DFT results

[HSE06] Lu5O12Tc2 (C2/m, no. 12): calculated bandgap energy = 1.37 eV
[HSE06] N2O11Sr2Ti6 (Cm, no. 8): calculated bandgap energy = 3.09 eV
[HSE06] Al2Fe3V (Cmmm, no. 65): calculated bandgap energy = 0.00 eV
[r²SCAN] AlIr2TiY (I-4m2, no. 119): calculated bandgap energy = 0.00 eV
[r²SCAN] Pt2Si3 (P63/mmc): calculated bandgap energy = 0.00 eV
[r²SCAN] BaNd2Ti3O10 (Cmcm) (remark: 4f levels left out): calculated bandgap energy = 2.43 eV
[HSE06] strontium nitrate (Pa-3, no. 205): calculated bandgap energy = 5.88 eV
[HSE06] CrLaO4Sr (I4mm, no. 107): calculated bandgap energy = 3.70 eV